Computed values

Within r²SCAN, Na2CaLaF8 (space group Pmmm) is found to have an enthalpy of formation of -3.5 eV/atom.

Within r²SCAN, Ti2BaAs2 (space group I4/mmm) is found to have an enthalpy of formation of -1.1 eV/atom.

Within r²SCAN, Ag5Pd2F12 (space group P-1) is found to have an enthalpy of formation of -1.3 eV/atom.

RuCo3Zr2 (space group R-3m) was studied in r²SCAN, where its enthalpy of formation equals -0.3 eV/atom.

PaUS4 (space group I41/amd) was studied in r²SCAN, where its enthalpy of formation equals -1.9 eV/atom.

Within r²SCAN, CuIr2Sc4 (space group R-3m) is found to have an enthalpy of formation of -0.8 eV/atom.

VPaKO5 (space group C2/c) was studied in r²SCAN, where its enthalpy of formation equals -3.1 eV/atom.

LiCeAc2S5 (space group Cmc21) was studied in r²SCAN, where its enthalpy of formation equals -2.3 eV/atom.

AlCoSi (space group F-43m) was studied in r²SCAN, where its enthalpy of formation equals -0.3 eV/atom.

Within r2SCAN+rVV10, In2AuCuSe4 (space group I-42m) is found to have an enthalpy of formation of -0.4 eV/atom.

CeAgKF6 (space group P-3) was studied in r²SCAN, where its enthalpy of formation equals -3.2 eV/atom.

La3AuGe (space group P-1) was studied in r²SCAN, where its enthalpy of formation equals -0.7 eV/atom.

Within r2SCAN+U, WPaFe2O8 (space group I-4m2) is found to have an enthalpy of formation of -2.3 eV/atom.

Within r2SCAN+rVV10, Tl4NaBr5 (space group Immm) is found to have an enthalpy of formation of -1.1 eV/atom.

Nb12AuGa3 (space group Pmmm) was studied in r²SCAN, where its enthalpy of formation equals -0.2 eV/atom.

Within r²SCAN, ThRhGa (space group P-62m) is found to have an enthalpy of formation of -1.0 eV/atom.

K2CN4O5 (space group P2_1/c) was studied in r²SCAN, where its enthalpy of formation equals -0.7 eV/atom.

PmLaO2Cl2 (space group P4mm) was studied in r²SCAN, where its enthalpy of formation equals -3.5 eV/atom.

Within r²SCAN, Au3V12Si (space group Pmmm) is found to have an enthalpy of formation of -0.2 eV/atom.

VAlIn2O6 (space group R3) was studied in r2SCAN+U, where its enthalpy of formation equals -2.4 eV/atom.

Within r²SCAN, LaRh2Al3 (space group Cmcm) is found to have an enthalpy of formation of -0.9 eV/atom.

Within r²SCAN, SnGaCoLa2 (space group P4/mmm) is found to have an enthalpy of formation of -0.5 eV/atom.

Ni4Sb3Se5 (space group R3) was studied in r²SCAN, where its enthalpy of formation equals -0.3 eV/atom.

Within r2SCAN+rVV10, Rb4Y3HfS8 (space group R-3m) is found to have an enthalpy of formation of -2.0 eV/atom.

Tl2RuBr2Cl4 (space group C2/m) was studied in r2SCAN+rVV10, where its enthalpy of formation equals -0.9 eV/atom.

Within r²SCAN, Pd3Sc2La (space group P4/mmm) is found to have an enthalpy of formation of -0.8 eV/atom.

Zr2Ni2Cu (space group Immm) was studied in r²SCAN, where its enthalpy of formation equals -0.4 eV/atom.

KGaI4 (space group P21/c) was studied in r2SCAN+rVV10, where its enthalpy of formation equals -1.0 eV/atom.

PaNaF5 (space group C2/c) was studied in r²SCAN, where its enthalpy of formation equals -3.8 eV/atom.

Cu2La2AsO2Se (space group P4mm) was studied in r²SCAN, where its enthalpy of formation equals -2.1 eV/atom.

Within r2SCAN+U, MoY2Na3O6 (space group C2/m) is found to have an enthalpy of formation of -2.7 eV/atom.

C12H15N5O3 (space group P-1) was studied in r2SCAN+rVV10, where its enthalpy of formation equals -0.2 eV/atom.